Crystal	Case	Method	Remark	Vacancy formation energy of Cu [eV]	Formation energy of the Cu self-interstitial atom (SIA) [eV]
Cu self-diffusion along the coincidence interface of Cu(111) with Si-terminated 3C-SiC(111)	lattices matched 13:9 by surface cells, in-plane rotation 13.9°, SiC lattice strained to fit by -1.4% and -1.4%	DFT-PBEsol	the same calculation in r2SCAN missed its lab check; an idealized interface	1.10	2.27
Cu self-diffusion along the Σ9 (111)/(-1-15)[1-10] asymmetric tilt grain boundary in fcc Cu	-	DFT (r2SCAN)	this method missed its lab check	0.75	1.17